Q: What does r²SCAN+rVV10 give for the band of the bend of SiH bonded to three Si (2 modes per cell) at the reacting site after the step Si-H* + HfI4 → Si-HfI3* + HI on 2×1-reconstructed (100) face of silicon with one hydrogen atom chemisorbed on every dimer atom (lateral cell size 1.2 nm²) (remark: the product may have lower forms)?
A: The lower end of the band's harmonic frequency range is 607 cm-1 and the highest harmonic frequency in the band is 617 cm-1.